amorphous oxide with a metal composition of In:Ga:Zn = 3:1:2, O atom (bonded to 1 Ga and 3 Zn; 2.74 Å from the defect) at interstitial H (charge -1; as a hydroxyl; nearest metals Zn at 2.3 Å, Ga at 2.4 Å, Zn at 2.7 Å, In at 2.8 Å and Ga at 2.8 Å) by HSE06 on r²SCAN geometries (remark: such values missed their lab check; a learned potential made the glass; it may ionize in a larger cell; metals trap two of the electrons, and in HSE06 such forms are almost never as stable as charge +1; includes a lasting rearrangement of the glass) → ¹⁷O quadrupolar coupling constant C_Q -2.24 MHz